First-principles data

Crystal, Symmetry, Case, Method, Remark, Result
Na2SiTeO6, R3, "neutral Si-on-Te antisite, 40-atom cell", TM, -, total spin moment ms of the cell 2 Bohr magnetons; largest on-site spin moment 0.437 Bohr magnetons
CuWS4, "C2/c, #15", -, rev-vdW-DF2, -, ΔHf -0.34 eV atom⁻¹
Ru2CoCu4Al, "R3m, #160", "zinc on the aluminum site, 1 in 4", DFT (r2SCAN), -, lattice constant a 4.121 Å; c-axis length 20.19 Å; average distance from the dopant site to its 14 nearest neighbors 2.706 Å; atomic volume change ΔΩ/Ω0 -0.085 %
LaMnAl3, "R-3m, #166", "cobalt on the manganese site, 1 in 7", AM05, -, DOS within ~0.4 eV of EF 0.378 states/eV per atom
MnPt3, "P63/mmc, #194", "(0001)-oriented surface, 6.8 Å film", hybrid DFT (HSE06), doubtful: it includes the strain energy of another functional's geometry, surface energy γ 1.46 J/m^2
LaPbSbO6, P312, -, r2SCAN+rVV10, -, conduction-band effective mass 0.49 m0
HfTaN2, "P-3m1, #164", -, r2SCAN+SOC, -, ΔHf -1.22 eV atom⁻¹
LaFeAl11, "P-1, #2", "neutral aluminum monovacancy (next to 10 Al), 26-atom cell, from the pure elements", hybrid DFT (HSE06), doubtful: it includes the strain energy of another functional's geometry, formation energy E_f 0.07 eV
MgZnAl4O8, "Amm2, #38", -, SevenNet-0+D3(BJ) (machine-learned potential), -, shear sound speed (polycrystalline) 4.608 km/s; elastic Debye temperature θD 745.5 K
ScNbO4, "C2/c, #15", "(010)-oriented surface, 5.2 Å film", hybrid DFT (HSE06), "doubtful: the cells may differ in a second way, such as a distortion that only some of them made, so their differences needn't come from the stated change", surface energy γ 1.01 J/m^2
hexagonal MnFeP, -, "neutral phosphorus on the iron site, 27-atom cell, from the pure elements", DFT-PBEsol, -, formation energy E_f 1.90 eV
Co3Ni, "R-3m, #166", "(11-20)-oriented surface, 4.9 Å film", DFT-PBEsol, -, surface energy γ 2.85 J/m^2
BeCdSe2, "Pna21, #33", "(100)-oriented surface, 13.5 Å film", HISS, -, calculated minimum vertical band gap 3.287 eV
Ti2Ta2Pt4Al5Cu3, Fmm2, -, DFT-PBEsol, -, V/N 14.6 A^3/atom
Ca3Pt7Al2, "C2/m, #12", "neutral platinum on the calcium site (20-fold site), 36-atom cell, from the pure elements", MACE-MPA-0 (machine-learned potential), -, formation energy E_f 2.23 eV
LaScPd2Ga2, -, "(10-10) surface slab, about 12 Å thick, with In for the outermost Ga", hybrid DFT (HSE06), -, WF 4.35 eV
Ti4N3, I4/mmm, "C substituting for N (site 2 of 2), 6.67% C", hybrid DFT (HSE06), -, DOS within ~0.4 eV of EF 0.408 states/eV per atom
Ir4Ni, "I4/m, #87", -, DFT-PBEsol, -, V/N 13.4 A^3/atom
CrIrAl2, "Fm-3m, #225", "(110)-oriented surface, 6.4 Å film", DFT (r2SCAN), -, surface energy γ 1.83 J/m^2
CdZnIn4O8, "R3m, #160", "neutral cadmium on the zinc site, 56-atom cell, from the pure elements", PBEsol+D3(BJ), doubtful: it includes the strain energy of another functional's geometry, formation energy E_f 0.73 eV
TiMo3S4Se4, "P3m1, #156", "bromine on the sulfur site (site 1 of 4), 1 in 16", r2SCAN+D3(BJ), -, DOS within ~0.4 eV of EF 0.246 states/eV per atom
YTi2S4I, "P4/mmm, #123", -, DFT-PBEsol, -, DOS within ~0.2 eV of EF 0.495 states/eV per atom; arithmetic mean of the Voigt and Reuss shear moduli 30.98 GPa; Young's modulus E in the Hill approximation 80.03 GPa; elastic constant C11 174.5 GPa; elastic constant C12 63.38 GPa; elastic constant C13 16.58 GPa
CsYIn2Br6, "R3, #146", "sulfur on the bromine site (site 1 of 2), 1 in 18", DFT (LDA), -, total spin moment ms of the cell 1 Bohr magnetons; largest on-site spin moment 0.249 Bohr magnetons
Hf2VZn, "P4/mmm, #123", "neutral zinc on the hafnium site, 32-atom cell", DFT (r2SCAN), -, mean radial displacement of the defect's first coordination shell (positive outward) -0.051 Å; maximum host-atom displacement 0.132 Å
Mg4ScZn5, "P4/mmm, #123", "(101)-oriented surface, 12.8 Å film", GAM, doubtful, DOS within ~0.2 eV of EF 0.517 states/eV per atom
NbCu2Zn3, P4/mmm, "(110) surface, 8.0 Å film", r2SCAN+SOC, -, DOS within ~0.2 eV of EF 0.427 states/eV per atom
La5Tl3, I4/mcm, -, MS1, doubtful: it includes the strain energy of another functional's geometry, ΔHf -0.49 eV atom⁻¹
TaCo4Ga3, "I4/mmm, #139", "(100)-oriented surface, 10.2 Å film", HISS, -, net magnetization 0.61 μB/atom
Li2TiN2, "P-3m1, #164", "neutral oxygen interstitial, 45-atom cell, from the pure elements", DFT (r2SCAN), doubtful, formation energy E_f 1.59 eV
Sc2SnN, "R-3m, #166", -, DFT (r2SCAN), -, V/N 17.0 A^3/atom
PtGaSi, F-43m, -, N12, -, DOS within ~0.4 eV of EF 0.321 states/eV per atom
BaPt2Ga2, "I4/mmm, #139", "lanthanum on the barium site, 1 in 5", vdW-DF, doubtful: it includes the strain energy of another functional's geometry, substitution energy E_sub -0.18 eV